* Nb2AsP (Cm), -1% uniaxial strain along [100]: PBE a-axis length 11.95 Å, b 3.409 Å, c 6.854 Å, mass density 7.226 g/cm³, mean NN distance 2.557 Å, shortest Nb nearest-neighbour distance 2.522 Å